DFT results

With DFT-r2SCAN, we obtain for B3 aluminum antimonide (+3% biaxial strain in the (001) plane, other dimensions held) a nearest-neighbor distance averaged over all atoms of 2.731 Å, a shortest Sb nearest-neighbour distance of 2.731 Å and a longest Sb bond length in the first coordination shell of 2.731 Å.
With DFT-PBE, we obtain for Al3Ta3N8 in No. 166 (on the lattice of Al3V3N8) a nearest-neighbor distance averaged over all atoms of 1.925 Å and a mean first-shell distance at the Ta site of 1.954 Å.
With LAK, we obtain for spinel sodium molybdate (-1% uniaxial strain along [001]) a calculated smallest direct gap of 4.846 eV. Experiment gives unstrained Na2MoO4 (Fd-3m) an optical gap of 4.57 eV (absorption edge from [F(R)hv]^2 plot, UV-Vis diffuse reflectance).
Calculations on Al2BN3 in P3m1 with DFT-PBEsol (remark: without LO-TO splitting) yield a highest Γ-point phonon frequency of 1161 1/cm.
With PET-OMAD-S (machine-learned potential), we obtain for Hg2Cd2S3Se in No. 156 a lowest zone-centre optic mode frequency (negative when imaginary) of 21.29 1/cm.
Calculations on a two-dimensional structure of NbS2I2 with PET-MAD-S 1.6 (machine-learned potential) yield an average in-plane Young's modulus of the sheet of 37.21 N/m.
Calculations on In2GaAlSb4 in No. 156 with DFT-PBE yield an atomic volume of 33.3 Å3/atom.
Calculations on Ni3Pd in No. 59 (no spin) with DFT-PBE yield a lattice constant a of 4.222 Å, a unit cell dimension b of 5.119 Å, a length of lattice vector c of 4.461 Å, a calculated density of 9.731 g cm⁻³ and a nearest-neighbor distance averaged over all atoms of 2.503 Å.